crystal & system & theory & remark & result \\
\hline
gaseous GaHMe & name: hydrido(methyl)gallium & ωB97M-V//ωB97X-D3(BJ) & - & Ga(4p) character of the hole left by vertical ionisation 46 %; Ga(4s) character of the hole left by vertical ionisation 22 %; H(1s) character of the hole left by vertical ionisation 12 %; C(2p) character of the hole left by vertical ionisation 11 %; hole-orbital weight outside the occupied free-atom shells (vertical ionization) 8 %; r_rms of the orbital vacated on vertical ionisation 1.8 Å \\
amorphous In-Ga-Zn oxide (In:Ga:Zn = 1:3:2) & O atom (bonded to 2 Ga and 1 Zn; 2.07 Å from the defect) at interstitial H (charge +1; as a hydroxyl; nearest metals Ga at 2.3 Å, Zn at 2.4 Å, Zn at 2.7 Å, Zn at 2.7 Å and Ga at 3.2 Å) & LAK on r²SCAN geometries & such values missed their lab check; a learned potential made the glass & ¹⁷O C_Q 5.08 MHz \\